compound & symmetry & system & theory & remark & ΔEf [eV/atom] \\
\hline
tetragonal Ga2Al2B3As7 & I-4m2 & - & PET-OMat-S (machine-learned potential) & - & -0.1 \\
tetragonal Ti8FeCoRh2 & I4/mmm & - & LDA & doubtful: it includes the strain energy of another functional's geometry & -0.5 \\
rhombohedral Sc2VAlO6 & R3 & - & HSE06 & - & -3.3 \\
monoclinic ordered CdSn0.5Ge0.5PAs & C2 & - & SCAN & doubtful: it includes the strain energy of another functional's geometry & -0.1 \\
monoclinic Li3AlGa2O6 & Cm & - & r2SCAN & - & -2.2 \\
rhombohedral CdCN2 & R-3m & - & HSE06 & doubtful: it includes the strain energy of another functional's geometry & 0.1 \\
Hf4Fe & I4/m & - & HSE06 & doubtful: it includes the strain energy of another functional's geometry & 0.1 \\
orthorhombic SrMg5Pd2 & Immm & - & PBEsol & - & -0.4 \\
rhombohedral Sc2Co3Pt & R-3m & - & LDA & doubtful: it includes the strain energy of another functional's geometry & -0.6 \\
hexagonal TiCoSn & P63/mmc & - & PBEsol & - & -0.4 \\
monoclinic ordered BiAl0.25Ga0.75O3 & P2 & - & mBEEF & doubtful: it includes the strain energy of another functional's geometry & -1.8 \\
trigonal Ru7Ir5 & P3m1 & - & mBEEF & doubtful: it includes the strain energy of another functional's geometry & 0.0 \\
Sr3Ca5Ni2S12 & R32 & - & PBEsol & - & -1.6 \\
orthorhombic Ba2ZnAl2 & Immm & - & LDA & doubtful: it includes the strain energy of another functional's geometry & -0.2 \\
orthorhombic Pd2Au5Zn & Pbam & - & LDA & doubtful: it includes the strain energy of another functional's geometry & -0.2 \\
PbHgSSe & P3m1 & - & HSE06 & - & -0.4 \\
monoclinic Ga2Al5P5As2 & Cm & - & HSE06 & doubtful: it includes the strain energy of another functional's geometry & -0.6 \\
orthorhombic Ti2TaMoCo12 & Fmm2 & - & r2SCAN & doubtful & -0.1 \\
monoclinic Mg2GaAl2 & P2/m & - & HSE06 & doubtful: it includes the strain energy of another functional's geometry & 0.0 \\
monoclinic MoIr4Cu3Al4 & C2 & - & vdW-DF & doubtful: it includes the strain energy of another functional's geometry & -0.3 \\
trigonal AuNiBi2 & P-3m1 & - & SevenNet-l3i5 (machine-learned potential) & - & -0.1 \\
orthorhombic ScAgSe2 & P212121 & - & PET-OMat-S+D3(BJ) (machine-learned potential) & - & -1.1 \\
orthorhombic Ba3Sr3Mg3Zn2HgN3 & Pmmm & - & HSE06 & - & -0.3 \\
Al3B2N4P & Imm2 & - & TM & doubtful: it includes the strain energy of another functional's geometry & -0.8 \\
monoclinic Cs2BaI4 & C2/m & - & LDA & doubtful: it includes the strain energy of another functional's geometry & -1.9 \\
monoclinic Mg5NbO6 & C2/m & - & PBEsol & - & -2.4 \\
monoclinic NbW4S10 & Cm & free-standing 2D crystal, 1-layer & r2SCAN & doubtful: it includes the strain energy of another functional's geometry & -1.0 \\
Ni4Zn3Ge & I4/mmm & - & HSE06 & doubtful: it includes the strain energy of another functional's geometry & -0.3 \\
CaRh2Si2 & I4/mmm & - & rVV10 & - & -0.9 \\
hexagonal Sc3NiGa3Ge2 & P-62m & - & LDA & doubtful: it includes the strain energy of another functional's geometry & -0.7 \\
hexagonal BaPdP & P63/mmc & - & r2SCAN+SOC & - & -1.1 \\
monoclinic FeW3B4 & Pc & - & MACE-MPA-0 (machine-learned potential) & - & -0.3 \\